r2SCAN meta-GGA gives KGa(SeO<sub>4</sub>)<sub>2</sub> in C2/m, No. 12 a density of states effective mass for electrons of 0.59 m0, a N<sub>C</sub> (300 K) of 1.1e+19 cm⁻³, a gap to the next-higher conduction band of 1.44 eV, an effective hole mass of 3.0 m0, a m*<sub>DOS</sub>,h of 3.9 m0 and an effective DOS N<sub>v</sub> (T = 300 K) of 1.9e+20 cm⁻³.
r2SCAN meta-GGA gives NiPt<sub>4</sub>CuGa<sub>2</sub> in P4/mmm, No. 123 an occupation n_3d per Ni atom of 8.8, a centroid of the occupied Ni 3d PDOS (E<sub>F</sub> = 0) of -1.82 eV, an occupation n_5d per Pt atom of 9.1, a centroid of the occupied Pt 5d PDOS (E<sub>F</sub> = 0) of -3.65 eV, an occupation n_3d per Cu atom of 9.7 and a centroid of the occupied Cu 3d PDOS (E<sub>F</sub> = 0) of -2.64 eV.
r2SCAN meta-GGA gives Ti<sub>2</sub>VMo<sub>3</sub> in Cmmm, No. 65 a plasma frequency of 5.92 eV, a Fermi velocity v<sub>F</sub> (rms) of 3.71 ×10⁵ m/s, a ρλ of 5.92 ×10⁻¹⁶ Ω m², an ω<sub>p</sub>,min of 5.32 eV, a maximum Drude plasma frequency of 6.60 eV and a product of bulk resistivity and mean free path (ρ<sub>0λ</sub>) along the optimal axis of 4.84 ×10⁻¹⁶ Ω m².
HSE06 hybrid DFT gives LiTa<sub>2</sub>SbO<sub>8</sub> in Cmmm, No. 65 a calculated energy gap of 4.07 eV.
r2SCAN meta-GGA predicts that Ti<sub>8</sub>MnAl<sub>2</sub> in Immm, No. 71 has a worst-axis ρ<sub>0λ</sub> of 88.0 ×10⁻¹⁶ Ω m².
r2SCAN meta-GGA gives Na<sub>2</sub>Pr<sub>4</sub>O<sub>2</sub>Cl<sub>9</sub> in P2<sub>1</sub>/m, No. 11 an electron effective mass along the b axis of 3.6 m0, an electron mass 4° off the a-axis of 7.7 m0 and an electron m* at 4° relative to the a–b plane normal of 24 m0.
r2SCAN+rVV10 gives RbNaSr<sub>2</sub>Br<sub>6</sub> in R3, No. 146 an enthalpy of formation of -2.17 eV per atom.
r2SCAN meta-GGA gives Ru-99 Moessbauer spectrometry of SrNiRuB<sub>2</sub> in I-4m2, No. 119 a Ru isomer shift relative to Ru metal of 0.00 mm/s, a Ru quadrupole interaction eQV_zz of 0.73 mm/s, a V<sub>zz</sub> at the Ru nucleus of 9.47 ×10²¹ V/m² and an asymmetry parameter η of the Ru EFG tensor of 0.00.
r2SCAN meta-GGA gives Ti<sub>10</sub>NiSb<sub>5</sub> in I422, No. 97 an occupation n_3d per Ti atom of 3.0, a centroid of the occupied Ti 3d PDOS (E<sub>F</sub> = 0) of -1.45 eV, an occupation n_3d per Ni atom of 8.8, a centroid of the occupied Ni 3d PDOS (E<sub>F</sub> = 0) of -2.08 eV, an occupation n_5s per Sb atom of 1.5 and a centroid of the occupied Sb 5s PDOS (E<sub>F</sub> = 0) of -10.52 eV.
r2SCAN meta-GGA gives Ca<sub>2</sub>Rh<sub>5</sub>B<sub>2</sub>Sb in P4/mbm, No. 127 a nearest-neighbour Rh–B distance of 2.21 angstrom, a nearest-neighbour Rh–Sb distance of 2.77 angstrom and a nearest-neighbour Ca–B distance of 2.79 angstrom.
r2SCAN meta-GGA gives AgNiTiS<sub>3</sub> in P2<sub>1</sub>/m, No. 11 an atomic volume of 18.0 Å³ per atom.
r2SCAN meta-GGA predicts that Rb<sub>2</sub>Ca<sub>2</sub>NpO<sub>6</sub> in C2/m, No. 12 has an average electron effective mass of 20.00 m0.
r2SCAN meta-GGA gives Ba<sub>2</sub>Rh<sub>3</sub>PdSb<sub>4</sub> in P-4m2, No. 115 an atomic volume of 23.5 Å³ per atom.
r2SCAN meta-GGA predicts that AgAu<sub>3</sub>In in P2<sub>1</sub>/m, No. 11 has a CIE 1976 lightness of 90, a CIE a* of 1, a CIELAB b* of 10 and a C* of 10.
r2SCAN+rVV10 shifted to the HSE06 gap gives Ba<sub>2</sub>LaMnTe<sub>5</sub> in Cmc2<sub>1</sub>, No. 36 an index of refraction along a at a wavelength of 589 nm of 2.81, a b-axis refractive index at 589 nm of 2.00 and a c-axis refractive index at 589 nm of 2.46.
r2SCAN meta-GGA gives NaCrSnS<sub>4</sub> in Pm, No. 6 a magnitude of m<sub>s</sub>(Cr) with SOC of 2.77 μB.
r2SCAN+rVV10 predicts that C<sub>13</sub>H<sub>12</sub>Cl<sub>2</sub>N<sub>4</sub>OS in P-1, No. 2 has an energy spacing of the two uppermost valence bands of 0.00 eV.
r2SCAN+U+rVV10 shifted to the HSE06 gap predicts that RbTlFe<sub>2</sub>Cl<sub>8</sub> in C2/m, No. 12 has an optical absorption edge at 1 μm⁻¹ (direct transitions only) of 3.41 eV, a calculated absorption onset relative to the band gap of 0.08 eV, an optical absorption edge at 10 μm⁻¹ (direct transitions only) of 3.55 eV, a direct optical absorption coefficient α at λ = 589 nm of 0.00 per μm and a limiting efficiency of a 0.5-micrometre-thick solar cell based on the direct absorption spectrum of 1.6 %.
r2SCAN+rVV10 predicts that La4PtTe2S in P2/m has a La-5d N(E<sub>F</sub>) per eV per La atom of 0.84, a La-4f N(E<sub>F</sub>) per eV per La atom of 0.097, a Pt-5d N(E<sub>F</sub>) per eV per Pt atom of 0.10, a Te-5s N(E<sub>F</sub>) per eV per Te atom of 0.006, a Te-5p N(E<sub>F</sub>) per eV per Te atom of 0.094 and a S-3p N(E<sub>F</sub>) per eV per S atom of 0.036.
r2SCAN meta-GGA predicts that Ba2Sr3In4 in P-3m1 has an unscreened intraband plasma energy of 2.64 eV, a lowest principal unscreened plasma frequency of 2.14 eV, a lowest plasmon energy ħω_pl of 9.40 eV, a plasmonic figure of merit −ε′/ε″ at 633 nm of 0.52, a percentage of solar radiation absorbed by an opaque slab of 41 % and a T<sub>vis</sub> of a 10 nm film of 38 %.
r2SCAN meta-GGA gives CaPd<sub>2</sub>P<sub>2</sub> in P4/mmm, No. 123 an atomic volume of 16.9 Å³ per atom.
r2SCAN meta-GGA gives TiPd<sub>2</sub>Bi in P4/mmm, No. 123 an elastic constant C<sub>11</sub> of 171 GPa, an elastic constant C<sub>12</sub> of 117 GPa, an elastic constant C<sub>13</sub> of 112 GPa, an elastic constant C<sub>33</sub> of 111 GPa, an elastic constant C<sub>44</sub> of 40.9 GPa and an elastic constant C<sub>66</sub> of 40.6 GPa.
r2SCAN+rVV10 gives C<sub>14</sub>H<sub>18</sub>N<sub>2</sub>OS in P-1, No. 2 a nearest-neighbour H–N distance of 1.02 angstrom, a nearest-neighbour C–H distance of 1.08 angstrom, a nearest-neighbour C–O distance of 1.23 angstrom, a nearest-neighbour C–N distance of 1.34 angstrom, a first-neighbor distance r(C–C) of 1.39 angstrom and a nearest-neighbour C–S distance of 1.68 angstrom.
r2SCAN meta-GGA gives Bi5Al2O12 in C2/m an occupation n_6s per Bi atom of 1.6, a centroid of the occupied Bi 6s PDOS (E<sub>F</sub> = 0) of -8.52 eV, an occupation n_6p per Bi atom of 1.3, a centroid of the occupied Bi 6p PDOS (E<sub>F</sub> = 0) of -4.25 eV, an occupation n_3p per Al atom of 0.6 and a centroid of the occupied Al 3p PDOS (E<sub>F</sub> = 0) of -4.05 eV.
r2SCAN meta-GGA predicts that Ca<sub>4</sub>NiAu in C2/c, No. 15 has an atomic volume of 28.5 Å³ per atom.
r2SCAN+U gives RaCeMn<sub>2</sub>O<sub>5</sub> in P4/mmm, No. 123 a V<sub>zz</sub> at the Ra nucleus of 23.3 ×10²¹ V/m², an asymmetry parameter η of the Ra EFG tensor of 0.03, a V<sub>zz</sub> at the Mn nucleus of 1.35 ×10²¹ V/m², an asymmetry parameter η of the Mn EFG tensor of 0.20, a magnitude of e²qQ/h at the Mn site of 10.8 MHz and a highest Mn NQR frequency of 3.21 MHz.
r2SCAN meta-GGA gives ZrCo<sub>2</sub>Zn in Fm-3m, No. 225 a max. atomic-sphere spin moment m<sub>s</sub> of 1.30 μB.
r2SCAN shifted to the HSE06 gap + spin-orbit coupling predicts that BiBO3 in Pna21 has a n(0) of 2.14, a clamped-ion dielectric permittivity ε(∞) of 4.58, a RI at 589 nm of 2.22, a birefringence in the long-wavelength limit of 0.106, a refractive-index anisotropy at 589 nm of 0.133 and an Abbe number (ν<sub>d</sub>) of 19.
r2SCAN meta-GGA predicts that MoNi<sub>9</sub>Si<sub>2</sub> in P4/mmm, No. 123 has a mean atoms-in-molecules (AIM) basin volume for Mo of 12.6 Å^3, a mean atoms-in-molecules (AIM) basin volume for Ni of 10.6 Å^3 and a mean atoms-in-molecules (AIM) basin volume for Si of 11.1 Å^3.
r2SCAN meta-GGA predicts that Hf<sub>2</sub>MnZn in P4/mmm, No. 123 has a magnitude of e²qQ/h at the Mn site of 18.9 MHz, a highest Mn NQR frequency of 5.68 MHz, a V<sub>zz</sub> at the Zn nucleus of -0.19 ×10²¹ V/m², an asymmetry parameter η of the Zn EFG tensor of 0.00, a magnitude of e²qQ/h at the Zn site of 0.574 MHz and a highest Zn NQR frequency of 0.172 MHz.
r2SCAN meta-GGA predicts that Bi<sub>2</sub>O<sub>2</sub>(SO<sub>4</sub>) in C2/c, No. 15 has a mean atoms-in-molecules (AIM) basin volume for Bi of 17.5 Å^3, a mean atoms-in-molecules (AIM) basin volume for S of 3.4 Å^3 and a mean atoms-in-molecules (AIM) basin volume for O of 13.3 Å^3.
r2SCAN meta-GGA gives BaRhO<sub>3</sub> in P6<sub>3</sub>/mmc, No. 194 a worst-axis ρ<sub>0λ</sub> of 114 ×10⁻¹⁶ Ω m² and a current spin polarisation P of -24 %.